Simulation summary

At the r²SCAN level, Sn4Si7C [Pm] (-1% biaxial strain in the (010) plane) shows a longest distance from C to its first shell of neighbours of 1.904 Å and a strain normal to the (010) plane of 0.746 %.
According to r²SCAN, Ti2CN [C2/m] (-1.5% strain applied along the [100] axis) has a longest distance from C to its first shell of neighbours of 2.140 Å and a mean transverse strain of 0.315 %.
According to HSE06+D3, C12H12N2Te2 [P-1] has a longest distance from C to its first shell of neighbours of 1.491 Å.
At the r2SCAN+D3(BJ) level, C18H10Cl2N2O4 [P2_1/c] shows a longest distance from C to its first shell of neighbours of 1.532 Å.
According to r2SCAN+rVV10, C2N2Te3 [Pnma] (at 2 GPa) has a longest distance from C to its first shell of neighbours of 1.164 Å and a change in volume of -10.02 %.
According to rVV10, C14H12N2S4 [P-1] (at 2 GPa) has a longest distance from C to its first shell of neighbours of 1.475 Å and a change in volume of -8.129 %.
At the r²SCAN level, zirconium vanadium carbide (ZrV2C) [Cmcm] ((010) biaxial strain, ε = +1.2%) shows a longest distance from C to its first shell of neighbours of 2.594 Å and a strain normal to the (010) plane of -0.855 %.
At the r2SCAN+D3(BJ) level, C2H6S2 [P2_12_12_1] shows a longest distance from C to its first shell of neighbours of 1.092 Å.
According to r²SCAN, tantalum molybdenum carbide (Ta2Mo4C3) [C2/m] ((001) biaxial strain, ε = -2.4%) has a longest distance from C to its first shell of neighbours of 2.152 Å and a strain normal to the (001) plane of 1.969 %.
According to r2SCAN+D3(BJ), C6H4BCl3N2Se [C2/m] (at p = 3 GPa) has a longest distance from C to its first shell of neighbours of 1.438 Å and a change in volume of -13.85 %.
At the rVV10 level, C3H6S [P2_1/c] shows a longest distance from C to its first shell of neighbours of 1.108 Å.
According to HSE06+D3, C2H6N10S2 [P-1] ((001) biaxial strain, ε = +1%) has a longest distance from C to its first shell of neighbours of 1.446 Å and a strain normal to the (001) plane of -0.528 %.
According to r2SCAN+D3(BJ), CH3Cl3Sn [Pnma] (at 2 GPa) has a longest distance from C to its first shell of neighbours of 1.083 Å and a change in volume of -14.16 %.
According to r²SCAN, Y2C3N6 [C2/m] (-2.4% biaxial strain in the (001) plane) has a longest distance from C to its first shell of neighbours of 1.243 Å and a strain normal to the (001) plane of 0.892 %.
According to r2SCAN+D3(BJ), C6H6In2F2O4 [P-1] (at p = 1 GPa) has a longest distance from C to its first shell of neighbours of 1.396 Å and a change in volume of -4.339 %.
At the r2SCAN+D3(BJ) level, C4S6 [P21/c] (at 1.5 GPa) shows a longest distance from C to its first shell of neighbours of 1.757 Å and a change in volume of -8.408 %.
At the r²SCAN level, aluminium tetraoxycarbide (Al4CO4) [Cmc2_1] (+1% strain applied along the [001] axis) shows a longest distance from C to its first shell of neighbours of 1.957 Å and a mean transverse strain of -0.290 %.
According to r2SCAN+D3(BJ), C5H5NO3S [P21/c] has a longest distance from C to its first shell of neighbours of 1.388 Å.
At the GGA-PBEsol level, GeSi7C2 [Imm2] (at p = 6 GPa) shows a longest distance from C to its first shell of neighbours of 1.916 Å and a change in volume of -12.24 %.
At the HSE06+D3 level, C20H14N2 [P-1] shows a longest distance from C to its first shell of neighbours of 1.429 Å.
At the HSE06+D3 level, C2HCl5 [Pnma] shows a longest distance from C to its first shell of neighbours of 1.548 Å.
According to HSE06+D3, C2F6Se [P2_1/m] (at p = 4.5 GPa) has a longest distance from C to its first shell of neighbours of 1.474 Å.
At the r²SCAN level, Ge3Si4C3 [Cm] ((100) biaxial strain, ε = +1%) shows a longest distance from C to its first shell of neighbours of 2.073 Å and a strain normal to the (100) plane of -0.646 %.
According to r2SCAN+D3(BJ), C12H8AuN5O3 [C2] (+1.5% biaxial strain in the (001) plane) has a longest distance from C to its first shell of neighbours of 1.422 Å and a strain normal to the (001) plane of -1.131 %.